a free-standing (110) film of 12 cation layers cut from monoclinic (P21/c) HfO2, bare
functional: r2SCAN+rVV10
remark: not checked against measurements; the k-mesh can miss a band edge
ionization energy averaged over both surfaces: 6.08 eV
electron affinity averaged over both surfaces: 1.77 eV
calculated energy band gap (counting any surface states): 4.31 eV

free-standing (100) slab of monoclinic (P21/c) Hf0.5Zr0.5O2 with 12 cation layers, plane-by-plane Hf/Zr ordering, uncovered surfaces
functional: r2SCAN+rVV10
remark: not checked against measurements; the k-mesh can miss a band edge
ionization energy averaged over both surfaces: 7.53 eV
electron affinity averaged over both surfaces: 3.54 eV
calculated energy band gap (counting any surface states): 3.98 eV

free-standing (-111) slab of monoclinic (P21/c) ZrO2 with 5 cation layers, with 1 adsorbed HCl per face in a 44 Å² surface unit cell
functional: r2SCAN+rVV10
remark: the same calculation in HSE06 missed its lab check; sensitive to the arrangement of H; the k-mesh can miss a band edge
depth of the bulk valence band maximum below the average of the two surface vacuum levels: 7.35 eV